| Crystal | Space group | Method | Density of states N(E) averaged over approximately EF ± 0.2 eV [states/eV per atom] |
|---|---|---|---|
| Pd₇Au₂ | P-31m | r2SCAN meta-GGA | 1.540 |